Computed values

Ca2Mg2Fe6O13 (No. 6) / PBE+U / net moment 0.4 μB per atom
FeNiGe2 (Pmc21), -0.75% biaxial strain in the (001) plane / DFT-PBE / net moment 0.3 μB per atom